Crystal  Space group  Theory  Calculated band gap [eV]
trigonal CsYMnI6  P312  HSE  3.86
cubic TaTcRuSi  F-43m  r²SCAN  0.00
monoclinic K3LaY2Se6  C2/m  HSE  2.85
orthorhombic La2ZnS4  Pnma  HSE  3.58
Ti4Ge2CN  P-3m1  r²SCAN  0.00
cubic LiSr2RhO6  Fm-3m  HSE  0.00
cubic CuPF6  Fm-3m  r²SCAN  1.37
FrK2PtO2  Pnnm  HSE  1.62
tetragonal LaBiSe  P4/nmm  r2SCAN+rVV10  0.00
monoclinic C12H8FeN4S2  C2/c  HSE  2.45
trigonal KMgAsI6  P312  HSE  3.13
Fr2AgBi  Cmcm  HSE  0.96
triclinic C12H12N2O6  P-1  HSE  3.82
Mn3As2  C2/m  HSE  0.00
monoclinic CaFeZrNbO7  Cc  r2SCAN+U  2.69
orthorhombic CoRuIr  Cmcm  HSE  0.00